Calculated properties

Zn8TeSe7 (F-43m), Zn 2p3/2
functional: HSE06
BE relative to the VBM: 1018.38 eV

thortveitite-type indium germanate, In 3d5/2
functional: HSE06
BE relative to the VBM: 439.26 eV

Y6MoO12 (R-3), O 1s core level
functional: HSE06
BE relative to the VBM: 526.16 eV

MgSiAsP (Cc), Mg 2p, reference: magnesium, in space group 194
functional: r2SCAN
BE relative to the VBM: 49.30 eV
BE shift: -0.20 eV
core-level binding energy shift due to initial-state effects: -1.08 eV
core-level shift due to final-state effects: 0.88 eV